DFT results

According to LDA, an isolated sheet of Zr₂Se₃S (biaxially strained in plane by +3%) has a harmonic mean of the directional hole effective masses of 0.179 m_0, a total energy per atom referenced to zero strain of 18.83 meV per atom and an average in-plane stress (tensile positive) of 2.410 N/m.

According to r2SCAN, CdZnTe₂ (space group Cm, monoclinic) has a harmonic mean of the directional hole effective masses of 0.259 m_0.

According to PBE, Cs₃Cl₂Br (space group Immm, orthorhombic) (remark: doubtful) has a harmonic mean of the directional hole effective masses of 1.984 m_0.

According to optB88-vdW, PbHfO₂S (space group P4/mmm, tetragonal) (remark: doubtful) has a harmonic mean of the directional hole effective masses of 0.309 m_0.

At the PBE level, M'-LuTaO₄ (+1% (001) biaxial strain) shows a harmonic mean of the directional hole effective masses of 2.199 m_0.

According to PBEsol, La₂MnTi₃O₁₀ (space group I4̄m2, tetragonal) (remark: doubtful) has a harmonic mean of the directional hole effective masses of 5.715 m_0.

According to PBE, InBN₂ (space group Cm, monoclinic) has a harmonic mean of the directional hole effective masses of 0.375 m_0.

According to vdW-DF-cx, Sn4SSe3 (space group Pm) (remark: doubtful) has a harmonic mean of the directional hole effective masses of 0.335 m_0.

At the r2SCAN level, HfSiC₂ (space group P3m1, trigonal) (+2% uniaxial deformation along [0001]) shows a harmonic mean of the directional hole effective masses of 0.689 m_0, a total energy per atom referenced to zero strain of 2.974 meV per atom and a σ (uniaxial, tension positive) of 3.861 GPa.

According to LAK, LuScIn₂N₄ (space group Cm, monoclinic) (remark: doubtful) has a harmonic mean of the directional hole effective masses of 0.633 m_0.

According to PBE, AgHgAsS₃ (space group Cc, monoclinic) (-1% (001) biaxial strain) has a harmonic mean of the directional hole effective masses of 1.098 m_0, a total energy per atom referenced to zero strain of 1.212 meV per atom and a mean in-plane normal stress in the tension-positive convention of -0.707 GPa.

According to r2SCAN, MgGeAs₂ (space group I4̄2d, tetragonal) has a harmonic mean of the directional hole effective masses of 0.191 m_0 and a Tm of 991.8 K.

According to PBE, La₂PbTiO₆ (space group I4/m, tetragonal) has a harmonic mean of the directional hole effective masses of 0.565 m_0.

According to GFN1-xTB (tight binding), SnGeSi4N8 (space group Pm) (+3% biaxial strain in the (001) plane) (remark: doubtful) has a harmonic mean of the directional hole effective masses of 2.460 m_0.

According to PBE, Ba₃SrNb₂O₉ (space group P6₃/mmc, hexagonal) (under 6 GPa) has a harmonic mean of the directional hole effective masses of 2.401 m_0.

At the PBEsol level, Ba₂PbZr₃O₉ (space group P4/mmm, tetragonal) (remark: doubtful) shows a harmonic mean of the directional hole effective masses of 1.627 m_0.